body-centered cubic Mo, under uniaxial strain of -1.5% in the [001] direction by HSE12s -> density of states within about 0.2 eV of the Fermi level 0.450 states/eV per atom, mean Fermi velocity 9.555 10⁵ m/s
TaCo2Ni [P4/mmm, No. 123], same cell size and shape as TaRh2Ni by DFT-r2SCAN -> density of states within about 0.2 eV of the Fermi level 0.343 states/eV per atom, mean Fermi velocity 3.185 10⁵ m/s, spin polarisation near the Fermi level -66.88 %, largest spin moment on one atom 0.862 μB
CaZnPN [P4/nmm] by DFT-PBEsol -> density of states within about 0.2 eV of the Fermi level 0.188 states/eV per atom
Rh3Sn [I4/mmm, No. 139], -1% (100) biaxial strain by rMS-RPBEl -> density of states within about 0.2 eV of the Fermi level 1.244 states/eV per atom, mean Fermi velocity 2.159 10⁵ m/s
HfRuRhAl [F-43m, No. 216] by HLE17 -> density of states within about 0.2 eV of the Fermi level 0.115 states/eV per atom
BaCaIrAgN [Imma], -0.5% biaxial strain in the (001) plane by DFT-PBEsol -> density of states within about 0.2 eV of the Fermi level 0.410 states/eV per atom, energy relative to the unstrained cell 0.695 meV/atom, mean in-plane stress, positive in tension -1.053 GPa
BaCu2P4 [I4/mmm, No. 139] by DFT-r2SCAN -> density of states within about 0.2 eV of the Fermi level 0.318 states/eV per atom
SrPt2Hg3 [P6/mmm, No. 191], strained +1.12% in shear between [0001] and [11-20] by DFT-PBEsol -> density of states within about 0.2 eV of the Fermi level 0.408 states/eV per atom, energy relative to the unstrained cell 0.328 meV/atom, shear stress 0.422 GPa
PtNi2Si4 [R-3m], at 3 GPa by optB88-vdW -> density of states within about 0.2 eV of the Fermi level 0.280 states/eV per atom
Mg2AuIn [P4/mmm, No. 123] by DFT-PBEsol -> density of states within about 0.2 eV of the Fermi level 0.327 states/eV per atom, mean Fermi velocity 12.02 10⁵ m/s, shear modulus (Hill average) 18.81 GPa, Young's modulus (Hill average) 51.62 GPa, elastic constant C11 106.1 GPa, elastic constant C12 29.53 GPa
BaNiZnH6 [P-6m2] by TASK -> density of states within about 0.2 eV of the Fermi level 0.075 states/eV per atom
ZrTiSi2 [Amm2] by HISS -> density of states within about 0.2 eV of the Fermi level 0.246 states/eV per atom, mean Fermi velocity 4.477 10⁵ m/s
antiperovskite Mn3CuN by DFT-PBEsol (remark: not the ground state) -> density of states within about 0.2 eV of the Fermi level 1.111 states/eV per atom, spin polarisation near the Fermi level -19.37 %, largest spin moment on one atom 1.430 μB; vs measured: Mn3CuN (tetragonal, P4/mmm): ordered moment 1.12 μB (for Mn, Mn III site, approximate)
HfZr3Ga4 [Cm, No. 8] by DFT-PBEsol -> density of states within about 0.2 eV of the Fermi level 0.581 states/eV per atom, shear modulus (Hill average) 75.31 GPa, Young's modulus (Hill average) 188.6 GPa, Poisson's ratio (Hill average) 0.252, longitudinal speed of sound in a polycrystal 5.276 km/s, transverse speed of sound in a polycrystal 3.038 km/s
HfPtNiCu [Pmmm, No. 47] by DFT-PBEsol -> density of states within about 0.2 eV of the Fermi level 0.765 states/eV per atom, mean Fermi velocity 2.996 10⁵ m/s, shear modulus (Hill average) 58.92 GPa, Young's modulus (Hill average) 160.8 GPa, Drude plasma energy (mean over directions) 4.264 eV, resistivity times mean free path, ρλ (mean over directions) 10.87 10⁻¹⁶ Ω m²
Ti3TaN [Pm-3m, No. 221] by r²SCAN+SOC -> density of states within about 0.2 eV of the Fermi level 0.521 states/eV per atom